DFT (r2SCAN) gives orthorhombic Ta₃Ru intermetallic (Cmcm, no. 63) an energy of formation of -0.27 eV/atom.

DFT (r2SCAN) gives trigonal cesium molybdenum bromide (Cs₂MoBr₆) (P-3m1, no. 164) an energy of formation of -1.49 eV/atom.

DFT (r2SCAN) predicts that monoclinic Co₂Ni₂Si₆TaV (Pm, no. 6) (1 + 1 superlattice) has an energy of formation of -0.43 eV/atom.

DFT-PBEsol predicts that tetragonal Ca₂MgGa₇ intermetallic (P-4m2, no. 115) has an energy of formation of -0.38 eV/atom.

hybrid DFT (HSE06) gives A15 Ta3Au (Pm-3n) an energy of formation of -0.04 eV/atom.

DFT (LDA) predicts that monoclinic Ba₂FHI₂ (P2₁/m, no. 11) (2 + 2 superlattice) has an energy of formation of -2.53 eV/atom.

hybrid DFT (HSE06) gives orthorhombic palladium copper silver antimonide (Pd₃CuAgSb) (Pmmm, no. 47) (1 + 1 superlattice) an energy of formation of -0.36 eV/atom.

DFT-PBEsol gives monoclinic lanthanum nickel platinum germanide (La₂NiPtGe₄) (C2/m, no. 12) (2 + 2 superlattice) an energy of formation of -0.90 eV/atom.

DFT-PBEsol gives monoclinic SrAuSnPb intermetallic (C2/m, no. 12) (2 + 2 superlattice) an energy of formation of -0.50 eV/atom.

DFT (r2SCAN) predicts that trigonal silver tin phosphide (Ag₂SnP₂) (P-3m1, no. 164) has an energy of formation of 0.15 eV/atom.

hybrid DFT (HSE06) predicts that Ga3AsSb2 (F222) has an energy of formation of 0.04 eV/atom.

DFT-PBEsol predicts that tetragonal MgS₂Se₂Sr₃ (P4mm, no. 99) (4 + 4 superlattice) has an energy of formation of -1.85 eV/atom.